r²SCAN predicts that sinnerite (Cu6As4S9) has an electron band mass of 0.96 m_0. r2SCAN+rVV10 predicts that K2YSbSe4 (space group P2/m) has an electron band mass of 0.36 m_0.